Simulation summary

[r2SCAN meta-GGA] In3Ir2NiY3 (#189) (remark: metallic, and in good metals electrons carry most of the heat): bulk modulus divided by modulus of rigidity = 2.62, compressional wave velocity = 4.20 km/s, transverse acoustic velocity = 2.11 km/s, average acoustic velocity = 2.37 km/s, TD = 257 K, minimum phonon thermal conductivity = 0.62 W/mK
[r2SCAN meta-GGA] Zn2AuAg8 (#12): ΔEf = 0.0 eV per atom
[r2SCAN meta-GGA] Sc6SbP2Se3 (#12): nearest-neighbour bond length d(Sc–P) = 2.60 Å, nearest-neighbour bond length d(Sc–Se) = 2.69 Å, nearest-neighbour bond length d(Sc–Sb) = 2.81 Å
[r2SCAN meta-GGA] Ga3PtZr4 (#25): Zr 4d partial density of states at the Fermi level per eV per Zr atom = 0.88, Pt 5d partial density of states at the Fermi level per eV per Pt atom = 0.24, Ga 4s partial density of states at the Fermi level per eV per Ga atom = 0.011, Ga 4p partial density of states at the Fermi level per eV per Ga atom = 0.20
[r2SCAN+rVV10 shifted to the HSE06 gap] MnTl2SiS4 (#15): refractive index in the long-wavelength limit = 2.44, electronic dielectric constant = 5.97, index of refraction at 589 nm = 2.61, double refraction at long wavelengths = 0.066, birefringence at 589 nm = 0.079, Abbe number (νd) = 11
[r2SCAN meta-GGA] ScCeBa2O6 (#87): magnetic moment per atom = 0.1 Bohr magnetons per atom
[r2SCAN+rVV10] Sn(NH3)2F4 (P21/c): band gap pressure coefficient = 13.8 meV/GPa, computed bandgap volume deformation potential αV = -0.31 eV, computed direct-gap volume deformation potential aV = -0.31 eV, bulk modulus = 22.2 GPa
[r2SCAN meta-GGA] Ba4As2O (#107): r2SCAN band gap without spin-orbit coupling = 0.97 eV